First-principles data

HSE06 gives the (001) surface plane of aragonite CaCO3 (15.9 Å film) a surface energy of 0.63 J/m². As measured, CaCO3 (R-3c) has a surface energy of 0.23 J/m² (experimental).
PBEsol gives WAs (Cmcm) a volume of 15.6 Å³ per atom.